We ran PBE on a HfSiO4(110) slab in F-43m, No. 216 (8.7 Å thin film) and found that its E_vac − E_VBM is 5.90 eV.
When the (001) face of zirconium hafnium oxide (ZrHfO4) in P2/c, No. 13 (7.9 Å thin film) is calculated with PBEsol, the E_vac − E_VBM is 5.98 eV.
We ran r2SCAN on a two-dimensional (2D) nanosheet of ZnH2O2 and found that its E_vac − E_VBM is 4.25 eV.
When a sheet of BiSbSTe2 in R3m (3 layers) is calculated with r2SCAN+D4 (remark: doubtful), the E_vac − E_VBM is 4.06 eV.
When a BiPO4(001) slab in Cmcm, No. 63 (10.8 Å thin film) is calculated with MS2, the E_vac − E_VBM is 7.35 eV.
When a sheet of HfSTe in P63mc (2 layers) is calculated with r2SCAN (remark: doubtful), the E_vac − E_VBM is 5.46 eV.
When a two-dimensional (2D) nanosheet of Bi2InSbTe6 is calculated with HSE06@PBE (remark: doubtful), the E_vac − E_VBM is 5.49 eV.
When the (100) face of gallium aluminum phosphide (GaAl4P5) in I-4, No. 82 (17.4 Å thin film) is calculated with PBE, the E_vac − E_VBM is 5.58 eV.
When a Cd2SeTe(11-20) slab in P3m1, No. 156 (6.8 Å thin film) is calculated with PBE, the E_vac − E_VBM is 5.61 eV.
When a two-dimensional (2D) nanosheet of Ga2SeS in C2/m, No. 12 (layer number N = 1) is calculated with HSE06@PBE, the E_vac − E_VBM is 6.55 eV.
When the (10-10) surface of 4H-SiC in P63mc (5.3 Å film, hydrogen-capped) is calculated with PBE+D3, the E_vac − E_VBM is 5.11 eV.
We ran PBE+D3(BJ) on a MgGeN2(11-20) slab in P3m1, No. 156 (4.9 Å thin film) and found that its E_vac − E_VBM is 4.97 eV.
When a zircon-type ZrSiO4(110) slab (4.7 Å thin film) is calculated with PBE, the E_vac − E_VBM is 7.77 eV.
We ran LDA on a (11-20)-oriented film of cadmium sulfide (CdS) (ca. 8 Å thick, outermost sulfur exchanged for tellurium) and found that its E_vac − E_VBM is 5.86 eV.
When the (010) face of indium aluminum oxide (InAlO3) in Cc, No. 9 (6.1 Å thin film) is calculated with RPBE, the E_vac − E_VBM is 6.28 eV.
When a sheet of Si3H (with Br for the outermost H) is calculated with WC, the E_vac − E_VBM is 5.28 eV.
We ran PBE on an alpha-quartz-type BeF2(0001) slab (10.4 Å thin film) and found that its E_vac − E_VBM is 8.91 eV.
When the (100) face of cesium sulfide (Cs2S3) in Cmc21, No. 36 (15.1 Å thin film) is calculated with PW91, the E_vac − E_VBM is 4.31 eV.
We ran PBEsol on the (001) surface of scheelite-type YAsO4 in I41/a (8.4 Å film) and found that its E_vac − E_VBM is 7.41 eV.
We ran PBE+D3 on a rhombohedral perovskite CsGeBr3(11-20) slab (16.0 Å thin film) and found that its E_vac − E_VBM is 5.57 eV.
We ran PBE+D3(BJ) on the (11-20) surface of AlB3P2As2 in R3m (3.4 Å film) and found that its E_vac − E_VBM is 5.44 eV.
When an Al2NP(11-20) slab in P3m1, No. 156 (3.5 Å thin film) is calculated with LAK, the E_vac − E_VBM is 5.98 eV.
When the (001) face of high-temperature clinoenstatite (MgSiO3) in C2/c, No. 15 (4.9 Å thin film) is calculated with PBEsol, the E_vac − E_VBM is 5.79 eV.
When the (100) surface of ZrO2 in P42/nmc (3.6 Å film) is calculated with HSE06@PBE, the E_vac − E_VBM is 7.27 eV.